First-principles data

(100) Sc₂SbBi surface [Pbcm], 8.3 Å film | MACE-MPA-0 (machine-learned potential) | γ_surf: 0.8 J m-2
Mo₃Rh₅ [Amm2], neutral vacancy on the molybdenum sublattice (site 3 of 3), 32-atom cell | r²SCAN | mean radial shift ⟨Δr⟩ of the defect's first neighbours (negative if inward): -0.022 Å | displacement d_max of the most displaced host atom: 0.126 Å
beta-Mg2P2O7 [C2/m] | SevenNet-0+D3(BJ) (machine-learned potential) | E_f: -2.6 eV per atom
(110) PdAl₄Si surface [I4₁/amd], 8.4 Å film | LDA (remark: doubtful: it includes the strain energy of another functional's geometry) | γ_surf: 1.3 J m-2
SnTe₂ [Pa3̄], selenium at the tellurium position, 1 in 16 | optPBE-vdW (remark: doubtful: the average over energy may be far from the value at the Fermi level itself, and can even change the other way) | mean density of states in a window of roughly ±0.4 eV centred on E_F: 0.319 states/eV per atom
Al₃GaBi₄S₈ [P1̄] | GGA-PBEsol | E_f: -0.7 eV per atom
La₃Ag₅Zn₆ [C2/m] | r²SCAN | mean density of states in a window of roughly ±0.4 eV centred on E_F: 0.551 states/eV per atom
3R-AgGaO₂, hafnium at the gallium position, 1 in 7 | rSCAN | theoretical widest DOS gap near the Fermi level E_F: 1.093 eV | theoretical E_LUMO − E_HOMO: 0.000 eV [expt.: undoped AgGaO2 (α, R-3m): band gap 2.4 eV]
Sc2I3 [C2/m], neutral Sc vacancy (4-fold site), 30-atom cell, Sc-rich | rVV10 | defect formation energy: 2.2 eV
HgZn₃S₄ [Amm2] | PET-MAD-S 1.6+D3(BJ) (machine-learned potential) | bulk elastic modulus: 72 GPa
(001) BiGaO₃ surface [Pcca], 9.9 Å film | HISS | theoretical smallest valence-to-conduction band gap at the same k-point: 3.405 eV
Li5CuO4 [C2/m], neutral Li-on-Cu antisite, 40-atom cell | HSE | theoretical widest DOS gap near the Fermi level E_F: 2.151 eV | theoretical E_LUMO − E_HOMO: 2.015 eV | net magnetic moment of the simulation cell (spin only): 2 μ_B | maximum atom-resolved spin moment: 0.456 μ_B
Ga3B15P16O2 [Cm], close pair | LDA | mean density of states in a window of roughly ±0.4 eV centred on E_F: 0.050 states/eV per atom
Sc8Bi3AsTe4 [R-3m] | WC | mean density of states in a window of roughly ±0.4 eV centred on E_F: 0.544 states/eV per atom
(112̄0) Ca₂AgAuAs₂ surface [P6̄m2], 6.6 Å film | GGA-PBEsol | γ_surf: 1.0 J m-2
Ag₅Al₂ [R3̄m] | GGA-PBEsol | volume per atom: 16 A^3/atom
RbSO₂H [C2/m], neutral vacancy on the rubidium sublattice (5-fold site), 40-atom cell, from the pure elements | r²SCAN | defect formation energy: 4.4 eV
Mn₂FeCoC₄ [C2] | HSE (remark: doubtful) | volume per atom: 10 A^3/atom
BaNi₃Zn₂ [P6/mmm], neutral nickel-on-zinc antisite defect, 36-atom cell, from the pure elements | r²SCAN | defect formation energy: 0.7 eV
(110) BaSr₄Ca surface [P4/mmm], 13.3 Å film | GGA-PBEsol (remark: doubtful: this method may have relaxed the cell to another structure than the given one) | γ_surf: 0.4 J m-2
Y₆In₃O₂ [I4/mmm] | GGA-PBEsol | mean density of states in a window of roughly ±0.4 eV centred on E_F: 0.543 states/eV per atom | G_Hill: 32.04 GPa | VRH-averaged elastic modulus E: 83.64 GPa | C11: 115.2 GPa | C12: 56.39 GPa | C13: 48.74 GPa
AuCu₂SiS₄ [I4̄2m], neutral vacancy on the gold sublattice, 32-atom cell, from the pure elements | r2SCAN+SOC (remark: doubtful: it includes the strain energy of another functional's geometry) | defect formation energy: 0.2 eV
In₂PSb [P3m1], sulfur at the phosphorus position, 1 in 9 | HSE | substitutional energy: 0.0 eV
In₂MnTeO₈ [Cmmm] | r²SCAN | maximum atom-resolved spin moment: 2.642 μ_B